Calculated properties

According to ωB97M-V/SMD//B3LYP-D4 with 12 explicit outer waters, the TeO₃²⁻ ion in water solution (trigonal pyramidal, singlet) has an average summed intrinsic atomic orbital charge of the outer-sphere waters of -0.86 e.